First-principles data

crystal & symmetry & theory & result \\
\hline
BiGaO$_{4}$ & Cmmm & r²SCAN & energy of formation -1.35 eV per atom \\
CuTiO$_{3}$ (copper titanate) & Cc & r²SCAN+U & lowest optical vibration at Γ 147 cm⁻¹ \\
MgMnPd & P4/nmm & PBEsol & phonon-limited resistivity at 300 K along the best direction 10.23 μΩ cm; size of the mean spin polarisation of a current that phonons alone scatter 0.00 %; largest spin polarisation along any direction of a current that phonons alone scatter 0.00 % \\
CaCu4P2 & Cmmm & r²SCAN & root-mean-square Fermi velocity 6.45 10⁵ m/s; plasma frequency along a 4.84 eV; plasma frequency along b 4.67 eV; plasma frequency along c 4.26 eV \\